Simulation summary

Formula, Space group, System, Functional, Result
Ni2S3, #166, at 4.5 GPa, r²SCAN+D3(BJ), unit-cell parameter a 3.327 Å; c lattice constant 43.72 Å; mass per unit volume 5.076 g/cm^3; average nearest-neighbor distance 2.193 Å; Ni-site bond distance averaged over the first neighbor shell 2.200 Å
WTa2S2Se2Te2, #156, -, r²SCAN+rVV10, V/N 22.8 Å³/atom